Calculated properties

PET-OMat-S (machine-learned potential) predicts that an indium-on-silicon substitution in epsilon-iron monosilicide (P2₁3) (1 out of 16) has a ΔE_sub of 3.3 eV.
DFT-r2SCAN gives a germanium-on-copper substitution in stannite Cu₂ZnSiTe₄ (I4̄2m) (1 out of 10) (remark: doubtful) a ΔE_sub of 2.2 eV.
SevenNet-0 (machine-learned potential) gives a molybdenum-on-gallium substitution in zincblende gallium monophosphide (F4̄3m) (1 out of 16) a ΔE_sub of 1.4 eV.
DFT-HSE06 predicts that Pb substituting for Ga in TiNbMoGa (P4mm) (1 in 8) has a ΔE_sub of 1.5 eV.
SevenNet-0 (machine-learned potential) gives O substituting for N (site 3 of 4) in Hf6ZrN7 (C2/m) (1 in 21) a ΔE_sub of -0.8 eV.
DFT-HSE06 gives a phosphorus-on-oxygen substitution (5-fold site) in monoclinic Ba₂SrWO₆ (C2/m) (1 out of 24) a ΔE_sub of 6.4 eV.
DFT-HSE06 predicts that a cadmium-on-chromium substitution in rhombohedral Cu₂Cr₃TaS₈ (R3̄m) (1 out of 6) (remark: not the ground state; doubtful: it includes the strain energy of another functional's geometry) has a ΔE_sub of 2.7 eV.
DFT-PBEsol gives a palladium-on-nickel substitution in cubic Y₁₂Ni₆Sn (Im3̄) (1 out of 12) a ΔE_sub of -0.8 eV.
DFT-PBEsol gives an arsenic-on-tellurium substitution (site 4 of 4) in a sheet of ZrTiSe₂Te₂ (1 out of 12) a ΔE_sub of 1.0 eV.
SevenNet-l3i5 (machine-learned potential) predicts that a gold-on-lead substitution in trigonal CsPbInCl₆ (P312) (1 out of 6) has a ΔE_sub of 3.2 eV.
GAM predicts that a phosphorus-on-oxygen substitution in eta-Ti₄Cu₂O (1 out of 4) (remark: doubtful: it includes the strain energy of another functional's geometry) has a ΔE_sub of 3.8 eV.
PET-OMAD-S (machine-learned potential) predicts that a rhenium-on-gallium substitution in TlSe-type InGaTe₂ (1 out of 8) has a ΔE_sub of 3.6 eV.
DFT-PBEsol gives a scandium-on-zirconium substitution (15-fold site) in orthorhombic Zr₃AlN (Cmcm) (1 out of 18) a ΔE_sub of 0.1 eV.
r2SCAN+D3(BJ) predicts that a phosphorus-on-selenium substitution (site 1 of 7) in triclinic TaMo₃Se₇Te (P1) (1 out of 14) has a ΔE_sub of 1.3 eV.
DFT-PBEsol gives P substituting for O (2-fold site) in InSeO3F (P21/m) (1 in 12) a ΔE_sub of 4.7 eV.
DFT-HSE06 predicts that a tantalum-on-scandium substitution in orthorhombic ScTiNi (Pnma) (1 out of 8) has a ΔE_sub of 0.9 eV.
DFT-PBEsol predicts that an oxygen-on-fluorine substitution (site 2 of 3) in cryolite-type sodium hexafluoronickelate(III) (1 out of 24) has a ΔE_sub of 2.9 eV.
AM05 predicts that a zinc-on-gold substitution in rhombohedral Pd₃AuBi₆Sb₂ (R3̄) (1 out of 4) (remark: doubtful: it includes the strain energy of another functional's geometry) has a ΔE_sub of 0.5 eV.
BEEF-vdW gives an aluminum-on-zinc substitution in tetragonal MnNi₃Zn₂ (P4/mmm) (1 out of 8) (remark: doubtful: it includes the strain energy of another functional's geometry) a ΔE_sub of -0.8 eV.
MACE-MPA-0 (machine-learned potential) gives Pb substituting for Ti (next to 10 Pd and 4 Ti) in Ti3Pd5 (P4/mmm) (1 in 12) a ΔE_sub of 1.6 eV.
vdW-DF2 gives an antimony-on-tellurium substitution in trigonal WMo₂S₅Te (P3m1) (1 out of 7) (remark: doubtful: it includes the strain energy of another functional's geometry) a ΔE_sub of 0.8 eV.
BLYP gives a gallium-on-zinc substitution in tetragonal La₂FeZnC (P4/mmm) (1 out of 6) (remark: doubtful: it includes the strain energy of another functional's geometry) a ΔE_sub of -0.4 eV.
DFT-r2SCAN gives an arsenic-on-nitrogen substitution in hexagonal Ti₃GeN₂ (P6₃/mmc) (1 out of 16) a ΔE_sub of 5.2 eV.
SevenNet-l3i5 (machine-learned potential) gives a sodium-on-strontium substitution (next to 12 Rh and 6 Zn) in orthorhombic Sr₂Rh₅Zn₅ (Pmmm) (1 out of 4) a ΔE_sub of 1.6 eV.
r2SCAN+D3(BJ) predicts that an iridium-on-silicon substitution in magnesium metasilicate ilmenite (1 out of 14) (remark: doubtful: the run may have ended in a false, metastable or unconverged electronic or spin state) has a ΔE_sub of 7.8 eV.
DFT-r2SCAN predicts that a lanthanum-on-strontium substitution in orthorhombic Sr₂Pt₃NiAl₄ (C222) (1 out of 6) has a ΔE_sub of -0.6 eV.
DFT-r2SCAN gives a thallium-on-mercury substitution in trigonal MgHgZnSe₃ (P3m1) (1 out of 4) a ΔE_sub of 0.5 eV.
SCAN+rVV10 gives a silicon-on-carbon substitution in rhombohedral trinickel carbide (Ni₃C) (R3̄c) (1 out of 8) (remark: doubtful: it includes the strain energy of another functional's geometry) a ΔE_sub of 0.5 eV.
r2SCAN+rVV10 predicts that a gallium-on-niobium substitution in anti-NiAs-type niobium(III) nitride (1 out of 24) has a ΔE_sub of 4.1 eV.
DFT-r2SCAN predicts that an antimony-on-bismuth substitution (site 1 of 2) in rhombohedral NaScBi₂O₆ (R3) (1 out of 8) (remark: doubtful) has a ΔE_sub of -2.4 eV.
DFT (LDA) predicts that a selenium-on-oxygen substitution in rocksalt zinc monoxide (Fm3̄m) (1 out of 27) (remark: doubtful: it includes the strain energy of another functional's geometry) has a ΔE_sub of 4.5 eV.
r2SCAN+D3(BJ) gives a cadmium-on-indium substitution (site 1 of 2) in rhombohedral In₃Te₄ (R3̄m) (1 out of 12) a ΔE_sub of 0.0 eV.